First-principles data

| crystal | space group | case | method | remark | result |
|---|---|---|---|---|---|
| a-Ta2O5 functionalized with OH at 4.7 groups/nm² | - | surface O atom (bonded to 2 Ta, and to Ti of the adsorbate; 1.8 Å below the adsorbate-free surface's top heavy atom) beside the adsorbed product of the step O-Ti(OiPr)3* + H2O → O-Ti(OH)(OiPr)2* + iPrOH (earlier: Ti(OiPr)4 binds at O-H and loses OiPr as iPrOH), adsorbed at an areal density of 0.79/nm² | r²SCAN ΔSCF on r²SCAN+rVV10 geometries | its lab check passed, but had no case like this; one small patch, and a learned potential made the glass; the surface is metastable, as it has a lower form; the product may have lower forms | O 1s BE (vs. E_vac of the adsorbate-free surface, one-point calibration to experiment) 534.88 eV; XPS chemical shift of O 1s from the substrate component -0.35 eV; O 1s CLS in the initial-state approximation, relative to the substrate peak -0.36 eV; O 1s final-state shift vs. the substrate line 0.01 eV |
| hydroxylated rutile SnO2(110), with 4.7 terminal OH and 4.7 bridging OH per nm² | - | etch step *Sn + *OH + HBr(g) → *Sn-Br + H2O(g) (HBr turning OH into H2O), 1.29 nm² supercell | r²SCAN+rVV10 | sensitive to the slab's thickness; the saddle covers only a later part of the step; so low a frequency is only rough | lower-bound value of the transition structure's imaginary frequency 115 cm⁻¹ |
| wurtzite ZnO | P63mc | Cu on Zn's site next to S on O's site, charge +2, spin 1/2, about C1 symmetry, nucleus: O with 4 Zn at 1.94 to 1.98 Å, 4.84 Å from the atom with the most spin | r²SCAN on HSE06 geometries | in a test radical the isotropic part was over 25% off the all-electron value | ¹⁷O isotropic hyperfine coupling constant -5.14 MHz; ¹⁷O anisotropic HFCC A_aniso (A∥ = A_iso + 2A_aniso) -2.96 MHz |
| wurtzite AlN | P63mc | Ge on Al's site next to Si on Al's site, charge +1, spin 1/2, about Cs symmetry, nucleus: Al with 4 N at 1.88 to 1.90 Å, 3.13 Å from the atom with the most spin, mean of 2 alike | PBEsol on HSE06 geometries | this charge is never the stable one | aluminum-27 nuclear quadrupole coupling eQV_zz/h -2.90 MHz; Voronoi spin population of the atom 0.005 electrons |
| β-Si3N4(0001) with 6.0 NH2/nm² and 6.0 NH/nm² | - | band of the antisymmetric N-H stretch of weakly hydrogen-bonded NH2 bonded to Si (5 modes per cell) at the reacting site before the step N-MoF5* + N2H4 → N-MoF4(NHNH2)* + HF (earlier: MoF6 binds at N-H and loses F as HF; one surface proton had also moved), 1.5 nm² supercell | r²SCAN+rVV10 | such values missed their lab check in r2SCAN+rVV10 | harmonic vibrational frequency of the band's lowest mode 3587 cm⁻¹; harmonic vibrational frequency of the band's highest mode 3631 cm⁻¹ |
| monoclinic zirconia | P21/c, #14 | Ca_Zr–Cl_O, charge 0, spin 1/2, on the O site with 3 Zr at a mean 2.09 Å, about C1 symmetry, nucleus: Cl with 3 O at 2.43 to 2.68 Å, 3 Zr at 2.48 to 2.87 Å and 1 Ca at 2.59 Å, part of the defect, 2.43 Å from the atom with the most spin | HSE06 | this charge is never the stable one; the isotropic part lacks core polarization; in a test radical the isotropic part was over 25% off the all-electron value | chlorine-35 hyperfine interaction principal value closest to zero 29.8 MHz; principal component of A(³⁵Cl) with the second-largest magnitude 29.9 MHz; largest-magnitude principal value of the ³⁵Cl hyperfine tensor 110 MHz |
| InGaZnO4 (amorphous, surface OH: 6.9 nm⁻²) | - | band of the O-H stretch of OH bonded to Ga (one mode per cell) at the reacting site before the step O-Si(SiCl3)Cl2* + H2O → O-Si(SiCl3)Cl(OH)* + HCl (earlier: Si2Cl6 binds at O-H and loses Cl as HCl; SiCl3 = trichlorosilyl), 1.2 nm² supercell | rev-vdW-DF2 | such values missed their lab check in r2SCAN+rVV10; one small patch, and a learned potential made the glass | harmonic normal-mode frequency 3660 cm⁻¹ |
| substitutionally W-doped Zn2SnO4 (P4122) (6.25% of Zn sites, 1.5×10²¹ cm⁻³) | - | neutral impurity under periodic boundary conditions, site surrounded by 6 O, site-symmetry group 2, cell held at the undoped r2SCAN lattice, without spin-orbit coupling | TASK on r²SCAN geometries | not checked against measurements | shift of the valence band maximum on doping, referenced to the host atomic cores -0.096 eV; remaining spectral weight at the top of the valence band 85 %; W contribution to the valence band maximum 0.3 %; valence-band-edge spin splitting ΔEv (minority − majority) 0.020 eV; host-core-aligned shift of the conduction band minimum (CBM) with doping -0.064 eV; unfolded spectral weight of the conduction band minimum 84 % |
| one Pb atom on a free-standing trigonal-prismatic (1H) MoSe2 monolayer lacking one Se atom in the upper face and the Se atom directly beneath it | - | - | HSE06+rVV10 on r²SCAN+rVV10 geometries | the same calculation in r2SCAN+rVV10 missed its lab check | adsorption energy at the most stable site, relative to the isolated atom (positive = bound) 3.35 eV; energy relative to an adatom on the pristine sheet at its deepest site -2.28 eV |
| α-cristobalite SiO2(101) with 4.9 single silanols per nm² | - | band of the torsion of OH bonded to B (mixed with the bend of OH bonded to Hf and Si; one mode per cell) at the reacting site after the step B-O-H* + Hf(NMe2)4 → B-O-Hf(NMe2)3* + HNMe2 (earlier: BCl3 binds at O-H and loses Cl as HCl, then H2O replaces the grafted group's Cl with OH, releasing HCl (twice)), 1.6 nm² cell | rev-vdW-DF2 | such values missed their lab check in r2SCAN+rVV10; the product may have lower forms; less sure, as it couples to atoms that were held | harmonic normal-mode frequency 491 cm⁻¹ |
| [Hf(C2H3NO2)(OH)4]²⁻ anion in water | - | distorted octahedral, singlet, ligand bound by 1 O on N and 1 carbonyl O; ligand, in any protonation state: acetohydroxamate | B3LYP-D4/C-PCM with no outer waters | - | bond length from Hf to the ligand's O on N 2.122 Å; d(Hf–O, ligand carbonyl) 2.194 Å; shortest Hf–OH bond length 2.076 Å; maximum Hf–O bond length to a hydroxide ligand 2.112 Å |
| O diffusion along the coincidence interface of Mo(110) with TiN(001) | - | matched at 12:10 surface cells, rotated by 26.2°, TiN strained by -1.9% and -4.1% | RPBE | the same calculation in r2SCAN missed its lab check; an idealized interface | migration activation energy Em of the O interstitial along [-111] 1.18 eV; migration activation energy Em of the O interstitial along [1-12] 1.18 eV |